Computed values

| Compound | Space group | Theory | V_zz(Pt) [×10²¹ V/m²] | Pt quadrupolar asymmetry parameter η_Q |
|---|---|---|---|---|
| Ba2PtGe | R3m, no. 160 | r2SCAN+rVV10 | 31.7 | 0.00 |